First-principles data

With DFT (r2SCAN), we obtain for Ga_Co (site 2 of 2) in TiCo₄Al₅ [P4/mmm, no. 123] (1 in 16) (remark: doubtful: two programs disagree under PBEsol) a lattice constant c of 15.56 Å. With DFT-LDA, we obtain for Ga_N in AgBC₄N₄ [P4̄3m, no. 215] (1 in 16) a net spin moment of the cell of 2 μB and a largest spin moment on one atom of 1.618 μB. Calculations on Fr₂ZnTe₂ [C2/c, no. 15] with DFT (r2SCAN) yield a lattice constant a of 10.77 Å, a lattice constant b of 15.61 Å and a lattice constant c of 7.235 Å. Calculations on the (100) PuOF surface [P4/nmm, no. 129] (7.8 Å film) with hybrid DFT (HSE06) yield a net moment of 1.67 μB/atom. With DFT (r2SCAN), we obtain for MgGaAlSe₃Te [P1, no. 1] a lattice constant a of 5.835 Å, a lattice constant b of 5.948 Å and a lattice constant c of 6.806 Å. Calculations on YVN2 [P63/mmc] with DFT (PBEsol) yield a shear modulus (Hill average) of 152.0 GPa, a Young's modulus (Hill average) of 374.9 GPa, an elastic constant C11 of 403.3 GPa, an elastic constant C12 of 134.2 GPa, an elastic constant C13 of 126.6 GPa and an elastic constant C33 of 543.3 GPa. With DFT (r2SCAN), we obtain for S_Se in Nb₅Se₄ [I4/m, no. 87] (1 in 12) a lattice constant a of 9.914 Å, a lattice constant c of 3.445 Å, a mean distance from the doped site to its 6 nearest neighbours of 2.590 Å and a change in volume per atom of -0.734 %. Calculations on a sheet of BiAsSe3 [R3m] (2 layers) with vdW-DF-C09 yield an electron affinity of 5.00 eV. Calculations on HfPt₄S₂Se₈ [Cm, no. 8] with rVV10 yield a density of states within about 0.4 eV of the Fermi level of 0.211 states/eV per atom. Calculations on the (100) YSc₂Sb₃ surface [I4/mmm, no. 139] (6.3 Å film) with DFT (PBEsol) yield a surface energy of 1.20 J/m2. Calculations on the (112̄0) La₅As₄Bi surface [R3̄m, no. 166] (4.4 Å film) with DFT (PBEsol) yield an electron affinity of 2.75 eV. With AM05, we obtain for Fe₂Co₂Ni₃Au₅ [Cm, no. 8] a density of states within about 0.4 eV of the Fermi level of 0.916 states/eV per atom, a spin polarisation near the Fermi level of -61.63 % and a largest spin moment on one atom of 2.926 μB. Calculations on V_Zn⁰ in Y₈IrZn₂ [P1̄, no. 2] (33-atom cell, from the pure elements) with DFT (PBEsol) yield a defect formation energy of 1.36 eV. With r2SCAN+D4, we obtain for Bi2Sb3GaTe9 [Cm] an energy of formation of -0.18 eV/atom. Calculations on Pt substituting for Pd (13-fold site) in BaCa4Pd5 [P4/mmm] (1 in 20) with r2SCAN+rVV10 (remark: doubtful: it includes the strain energy of another functional's geometry) yield a substitution energy of -0.56 eV. With vdW-DF2, we obtain for the (001) Na₂Li₂HfO₄ surface [C2/m, no. 12] (18.4 Å film) an ionization energy of 4.51 eV. Calculations on Na₃BiO₄ [I4/mmm, no. 139] with HSE06+BSE yield a binding energy of the lowest direct exciton of 0.594 eV. Calculations on the (100) surface of BPSe4 [I-4] (11.2 Å film) with WC yield an ionization energy of 5.14 eV. Calculations on Ga_Sb⁰ in ordered In₀.₅Ga₀.₅P₀.₅Sb₀.₅ [I2₁2₁2₁, no. 24] (32-atom cell, from the pure elements) with rVV10 (remark: doubtful: it includes the strain energy of another functional's geometry) yield a defect formation energy of 0.93 eV. With DFT-LDA, we obtain for the (311) surface of L12 Pt3Sn [Pm-3m] (7.2 Å film) a density of states within about 0.2 eV of the Fermi level of 0.723 states/eV per atom. With DFT (r2SCAN), we obtain for the (100) Nb₃MoCN₂ surface [Immm, no. 71] (10.9 Å film) a mean distance to the nearest neighbour of 2.113 Å, a distance between the film's outermost nuclei of 9.146 Å and a shortest distance between two atoms of 2.006 Å. With r2SCAN+SOC, we obtain for the (101) ordered Hf₀.₈Ti₀.₂Zn surface [P4/mmm, no. 123] (12.6 Å film) (remark: doubtful: it includes the strain energy of another functional's geometry) a surface energy of 2.18 J/m2. Calculations on Ag₄BiSb [F4̄3m, no. 216] with mBEEF yield a density of states within about 0.4 eV of the Fermi level of 0.360 states/eV per atom. Calculations on Ga_Hf⁰ in Hf₃Co₂Ga₄ [P3, no. 143] (27-atom cell) with r2SCAN+SOC yield a density of states within about 0.4 eV of the Fermi level of 0.484 states/eV per atom. With rVV10, we obtain for Li_Mg (12-fold site) in Mg₂Rh [P6̄2m, no. 189] (1 in 18) a density of states within about 0.4 eV of the Fermi level of 0.362 states/eV per atom. Calculations on Pt3NiAl5 [P3m1] with DFT (PBEsol) yield an energy of formation of -0.70 eV/atom. With DFT (PBEsol), we obtain for Te_I (next to 5 Na and 1 Tl) in Na₃TlI₄ [Cmmm, no. 65] (12.5% Te) (remark: doubtful: the moment doesn't fit the electron count, so bands are partly filled on this k-mesh) a net spin moment of the cell of 0.594 μB and a largest spin moment on one atom of 0.117 μB. Calculations on Al substituting for Sn in ZnSnGe2O7 [C2] (1 in 4) with hybrid DFT (HSE06) yield a theoretical widest gap near the Fermi level of 3.681 eV, a theoretical gap between filled and empty levels of 0.339 eV, a net spin moment of the cell of 1 μB and a largest spin moment on one atom of 0.191 μB. With DFT (PBEsol), we obtain for Sn_As (8-fold site) in YbCuAs₂ [P4/nmm, no. 129] (1 in 16) a density of states within about 0.4 eV of the Fermi level of 2.200 states/eV per atom. Calculations on Y_Ti in TiO₂-II [Pbcn, no. 60] (1 in 8) with DFT (PBEsol) yield a net spin moment of the cell of 0.945 μB and a largest spin moment on one atom of 0.122 μB. Calculations on the (010) BaIn₂Ga surface [Amm2, no. 38] (5.0 Å film) with PET-OMAD-S (machine-learned potential) yield a surface energy of 0.44 J/m2. With r2SCAN+rVV10, we obtain for the (100) ordered Sn₁.₅Ge₂.₅C surface [Imm2, no. 44] (7.7 Å film) a density of states within about 0.2 eV of the Fermi level of 0.201 states/eV per atom.